| compound | space group | method | result |
|---|---|---|---|
| Er$_{6}$CoBr$_{10}$ (erbium cobalt bromide) | P$\bar{1}$, #2 | r2SCAN+rVV10 | average Er Bader charge 1.67 e; average Co Bader charge -2.64 e; average Br Bader charge -0.74 e |
| Ba$_{2}$Gd$_{2}$Si$_{4}$O$_{13}$ | C2/c, #15 | DFT-r2SCAN | average Ba Bader charge 1.66 e; average Gd Bader charge 2.24 e; average Si Bader charge 3.31 e; average O Bader charge -1.62 e |
| Mn-Rh-Al compound MnRhAl$_{2}$ | P4/mmm, #123 | DFT-r2SCAN | average Mn Bader charge -0.68 e; average Rh Bader charge -2.32 e; average Al Bader charge 1.50 e |
| Na$_{4}$ReN$_{3}$ (sodium rhenium nitride) | Cc, #9 | DFT-r2SCAN | average Na Bader charge 0.84 e; average Re Bader charge 1.28 e; average N Bader charge -1.54 e |
| C$_{13}$H$_{8}$ClF$_{2}$NO | P$\bar{1}$, #2 | r2SCAN+rVV10 | average C Bader charge 0.23 e; average H Bader charge 0.15 e; average O Bader charge -1.25 e; average N Bader charge -1.34 e; average Cl Bader charge -0.23 e; average F Bader charge -0.69 e |
| ScCu5Sn2 | P4/mmm | DFT-r2SCAN | average Sc Bader charge 1.47 e; average Cu Bader charge -0.23 e; average Sn Bader charge -0.16 e |
| K2CuCoCl6 | P-1 | r2SCAN+U | average K Bader charge 0.88 e; average Cu Bader charge 1.01 e; average Co Bader charge 1.28 e; average Cl Bader charge -0.67 e |
| Fr2MoBr6 | Fm-3m | r2SCAN+U+rVV10 | average Fr Bader charge 0.86 e; average Mo Bader charge 1.73 e; average Br Bader charge -0.58 e |